{"formula": "Ga on As's site near the interface of Al2O3 on cation-terminated In0.5Ga0.5As(001)", "case": "7.9 Å into the In0.5Ga0.5As from interface 2, the lower cation-terminated (001) face of In0.5Ga0.5As against Al2O3, at a site bonded to 2 Ga + 2 In", "xc": "HSE06 hybrid DFT", "remark": "one site in one model; this method missed its lab check", "vertical CTL from q = 0 to q = -1 with respect to the In0.5Ga0.5As VBM [eV]": 0.70, "ionic relaxation energy in charge state -1 after a vertical transition from charge state 0 [eV]": 0.28, "vertical CTL from q = -1 to q = 0 with respect to the In0.5Ga0.5As VBM [eV]": 0.19, "ionic relaxation energy in charge state 0 after a vertical transition from charge state -1 [eV]": 0.23, "ΔQ (0/-1) [amu^½ Å]": 4.5}
{"formula": "an In vacancy near the interface of pseudomorphic In0.5Ga0.5As on InP(001)", "case": "3.7 Å into the InP from interface 1, at a site bonded to 4 P", "xc": "HSE06 hybrid DFT", "remark": "one site in one model; one charge is only metastable; the defect moves or rebonds away from this site; not converged with the cell's size; this method missed its lab check", "vertical CTL from q = 0 to q = -1 with respect to the In0.5Ga0.5As VBM [eV]": 0.91, "ionic relaxation energy in charge state -1 after a vertical transition from charge state 0 [eV]": 0.19, "vertical CTL from q = -1 to q = 0 with respect to the In0.5Ga0.5As VBM [eV]": 0.50, "ionic relaxation energy in charge state 0 after a vertical transition from charge state -1 [eV]": 0.21, "ΔQ (0/-1) [amu^½ Å]": 3.6}